| Crystal | System | Method | Density of states within about 0.4 eV of the Fermi level [states/eV per atom] | Net spin moment of the cell [μB] | Largest spin moment on one atom [μB] |
|---|---|---|---|---|---|
| anti-ThCr2Si2-type Gd2BiO2 | Ce incorporated on the Gd sublattice, doped with 25% cerium | PBEsol | 1.323 | 21.06 | 6.751 |